| Compound | Space group | System | experiment | Theory | Remark | Result |
|---|---|---|---|---|---|---|
| Pd7Cu2 | P-31m, #162 | point defect V_Pd[0] (next to 6 Cu and 6 Pd), 27-atom cell | - | r2SCAN | - | mean density of states in a window of roughly ±0.4 eV centred on E_F 1.211 states/eV per atom |
| Sr6Rh2Ag | P-31m | (10-10) surface, 12.7 Å film | - | r2SCAN | - | mean nearest-neighbour (NN) spacing 2.774 angstrom; slab thickness between the outermost nuclei 10.42 angstrom; shortest interatomic distance 2.612 angstrom |
| TiTa6W | Pm-3, #200 | point defect Zr_W, 1 in 4 | - | PET-OMat-S (machine-learned potential) | - | substitution energy E_sub 0.78 eV |
| Ru3CoNi2 | Cm, #8 | - | - | r2SCAN | doubtful: it includes the strain energy of another functional's geometry | E_form 0.17 eV/atom |
| Chevrel-phase YMo6Se8 | - | - | - | HSE06 | - | mean density of states in a window of roughly ±0.4 eV centred on E_F 0.277 states/eV per atom |
| wurtzite-stannite Cu2HgSiS4 | - | point defect Sb_Cu, 1 in 8 | - | r2SCAN | doubtful: the cells may differ in a second way, such as a distortion that only some of them made, so their differences needn't come from the stated change | mean dopant–neighbour distance over the 4 closest atoms 2.668 angstrom |
| SrCuCrAs2 | I-4m2 | (100) surface, 8.0 Å film | - | r2SCAN | - | surface formation energy 0.77 J/m² |
| MnRhPtAl | F-43m, #216 | - | - | PBEsol | - | unit-cell edge length a 6.039 angstrom; density 11.46 g cm⁻³; mean nearest-neighbour (NN) spacing 2.615 angstrom; shortest interatomic distance 2.615 angstrom |
| HfTiMoCu | P4mm, #99 | point defect Mo_Hf[0], 32-atom cell, from the pure elements | - | r2SCAN+SOC | doubtful: it includes the strain energy of another functional's geometry | defect formation energy 0.66 eV |
| AgBSe2 | I-42d | (110) surface, 10.0 Å film | - | TM | - | ionisation energy 5.42 eV |
| La3Cu2BiO8 | P4mm | Li substituting for Cu (site 1 of 2), 1 in 4 | - | r2SCAN | - | net spin magnetization integrated over the cell 0.000 μB; largest on-site spin moment 0.000 μB; spin polarization near E_F -0.97 % |
| Ni(dca)2 | P4_2/mnm, #136 | point defect Ga_Ni, 1 in 4 | - | PBEsol+SOC | - | net spin magnetization integrated over the cell 4.995 μB; largest on-site spin moment 1.477 μB; maximum absolute m_orb over all atomic sites 0.129 μB |
| MgCd3Zn2S6(10-10) slab | P31m, #157 | 17.9 Å film | - | vdW-DF-cx | - | calculated smallest direct gap 2.049 eV |
| Ta2VO6(11-20) slab | P-31m, #162 | 10.3 Å film | - | PBEsol+DMFT | - | maximum dynamically screened moment of a d shell in the paramagnetic state 2.943 μB; highest instantaneous on-site magnetic moment of the d electrons 3.026 μB |
| Mg3Zn2Sn | P4/mmm, #123 | point defect V_Zn[0], 54-atom cell | - | r2SCAN | doubtful | mean density of states in a window of roughly ±0.4 eV centred on E_F 0.299 states/eV per atom |
| hexagonal perovskite rubidium cobalt trichloride(11-20) slab | P6_3/mmc, #194 | 13.8 Å film | - | r2SCAN | - | magnetic moment 0.60 μB per atom |
| SrTaF7 | P2_1/m, #11 | - | - | PBEsol | - | volume per atom 13.1 Å^3/atom |
| In2Ga4As5Sb | Pm, #6 | point defect V_As[0] (site 2 of 5), 48-atom cell, from the pure elements | - | PBEsol | - | defect formation energy 2.18 eV |
| BaMg2Au | - | (001)-oriented film, about 13 Å thick (on the ordered crystal's own axes), with In for the outermost Mg | - | rev-vdW-DF2 | - | mean density of states in a window of roughly ±0.2 eV centred on E_F 0.742 states/eV per atom |
| CdZn4SeTe4 | Imm2, #44 | - | - | PBEsol | - | volume per atom 27.9 Å^3/atom |
| Cd4ZnS4Te | R3m, #160 | - | - | PBEsol | - | arithmetic mean of the Voigt and Reuss shear moduli 16.73 GPa; Young's modulus E in the Hill approximation 45.72 GPa; C11 82.02 GPa; C12 44.09 GPa; C13 40.69 GPa; C33 99.89 GPa |
| TiW2NbSe8 | P-6m2, #187 | point defect Sb_W, 1 in 8 | - | OFR2 | doubtful: the cells may differ in a second way, such as a distortion that only some of them made, so their differences needn't come from the stated change | mean density of states in a window of roughly ±0.4 eV centred on E_F 0.417 states/eV per atom |
| CuAsSe | Pnma, #62 | point defect Cu_i[0], 24-atom cell | - | PBEsol | - | mean density of states in a window of roughly ±0.4 eV centred on E_F 0.182 states/eV per atom |
| U2AsN2 | P-3m1, #164 | point defect Si_As, 16.7% Si | - | PBEsol | - | mean density of states in a window of roughly ±0.4 eV centred on E_F 1.676 states/eV per atom; spin polarization near E_F 53.47 %; net spin magnetization integrated over the cell 15.18 μB; largest on-site spin moment 1.020 μB |
| alpha-B | R-3m | - | B (β (rhombohedral), R-3m): band gap = 1.6 eV | TASK | - | calculated largest energy gap near the Fermi level 1.553 eV; calculated highest occupied to lowest unoccupied eigenvalue gap 1.553 eV |
| TaNb2WS8 | R3m, #160 | point defect V_S[0] (site 6 of 8), 36-atom cell, from the pure elements | - | SevenNet-0 (machine-learned potential) | doubtful: it includes the strain energy of another functional's geometry | defect formation energy 2.48 eV |
| La2PtGa | P21/m | - | - | MACE-MPA-0 (machine-learned potential) | - | volume per atom 26.6 Å^3/atom |
| Pt5Ag | Cmmm, #65 | - | - | PBEsol | - | lowest optical phonon frequency at Γ (imaginary shown as negative) 101.6 cm^-1 |
| RaCoTeO6 | P312 | - | - | HSE06 | - | largest on-site spin moment 1.060 μB |
| Na5Li3 | Im-3m, #229 | point defect Mg_Na (next to 8 Na), 1 in 20 | - | r2SCAN | - | unit-cell edge length a 7.900 angstrom; mean dopant–neighbour distance over the 8 closest atoms 3.384 angstrom; volume change per atom -2.173 % |
| KRhSe2(10-10) slab | P-3m1, #164 | 6.6 Å film | - | HSE06 | - | mean nearest-neighbour (NN) spacing 2.610 angstrom; slab thickness between the outermost nuclei 5.209 angstrom; shortest interatomic distance 2.402 angstrom |
| ZrTaCoSi2(100) slab | I-4m2, #119 | 3.8 Å film | - | PET-OMat-S (machine-learned potential) | - | surface formation energy 1.81 J/m² |